Q: What does rev-vdW-DF2//r²SCAN+rVV10 give for the removal of one surface atom as SiI2(g) on H-terminated Si(100)-(2×1), one H per dimer atom, after substituting I for 6.8 H per nm² (1.18 nm² surface cell) (remark: not checked against measurements; an upper bound)?
A: The E_rem, lowest value among the sites found, any ligands sourced from the surface is 4.49 eV.